crystal	case	functional	remark	result
amorphous indium gallium oxide with an atomic In:Ga ratio of 1:2	Ga atom (neighbours O at 1.81, 1.84, 1.86 and 1.90 Å; nearest metal In at 2.93 Å; 1.99 Å from the defect) at an O vacancy (charge +2; the missing O was bonded to 1 In and 2 Ga; nearest metals Ga at 1.7 Å, Ga at 2.0 Å, In at 2.5 Å, Ga at 3.0 Å and Ga at 3.0 Å)	LAK ΔSCF on r2SCAN geometries	not checked against measurements; a learned potential made the glass; without the cell's charged background, about 0.2 eV higher per unit of positive charge	Ga 2p BE shift vs. mean Ga BE of the defect-free film 0.14 eV
amorphous Ga$_2$O$_3$ (a-Ga$_2$O$_3$)	Ga atom (with a share of the trapped electrons; neighbours O at 1.89, 1.92 and 2.08 Å; nearest metal Ga at 2.54 Å; 1.28 Å from the defect) at an O vacancy with one H 2.9 Å away (charge -1; as H on metal; the missing O was bonded to 3 Ga; the metals nearest to the vacant site are Ga at 1.3 Å, Ga at 1.6 Å, Ga at 2.6 Å, Ga at 3.5 Å and Ga at 3.5 Å)	LAK ΔSCF on r2SCAN geometries	not checked against measurements; a learned potential made the glass; metals trap two of the electrons; without the cell's charged background, about 0.2 eV higher per unit of positive charge	Ga 2p BE shift vs. mean Ga BE of the defect-free film -0.42 eV
amorphous indium gallium oxide with an atomic In:Ga ratio of 2:1	nearest metal to an H on metal at interstitial H (charge -1)	LAK ΔSCF on r2SCAN geometries	not checked against measurements; a learned potential made the glass; without the cell's charged background, about 0.2 eV higher per unit of positive charge; some sites aren't minima in HSE06; some sites include a lasting rearrangement of the glass; most sites probably have a lower form	mean Ga 2p core-level binding-energy shift over 11 Ga sites (relative to the Ga mean in the defect-free film) -0.35 eV; minimum Ga 2p core-level binding-energy shift over 11 Ga sites (relative to the Ga mean in the defect-free film) -0.68 eV; Ga 2p BE shift vs. the defect-free film's Ga mean (highest of 11 sites occupied by Ga) 0.00 eV; Ga 2p core-level shift (CLS) from the mean Ga 2p binding energy of the defect-free film, averaged over the 5 sites with 3 O and 1 H nearest neighbours -0.33 eV; Ga 2p core-level shift (CLS) from the mean Ga 2p binding energy of the defect-free film, averaged over the 5 sites with 4 O and 1 H nearest neighbours -0.32 eV
amorphous indium gallium zinc oxide with an atomic ratio of In:Ga:Zn = 1:2:1	Ga atom (neighbours O at 1.78, 1.85, 1.86 and 2.10 Å; nearest metal Zn at 2.91 Å; 2.61 Å from the defect) at an O vacancy (charge +2; the missing O was bonded to 1 In, 1 Ga and 1 Zn; nearest metals In at 2.1 Å, Zn at 2.3 Å, Ga at 2.6 Å, Ga at 3.7 Å and Ga at 3.9 Å)	HSE06 ΔSCF on r2SCAN geometries	not checked against measurements; a learned potential made the glass; without the cell's charged background, about 0.2 eV higher per unit of positive charge	Ga 2p BE shift vs. mean Ga BE of the defect-free film 0.45 eV